DFT results

HSE06 gives the vacancy-phosphorus pair (Va<sub>C</sub>–P<sub>C</sub>) in 4H-SiC (polytype: 4H, charge: +2, electron spin: 1/2, sites: quasi-cubic C + quasi-cubic C, symmetry: ~C1) a net spin magnetization summed over all C sites of 0.31 electrons, a net spin magnetization summed over all P sites of 0.01 electrons and a net spin magnetization summed over all Si sites of 0.69 electrons.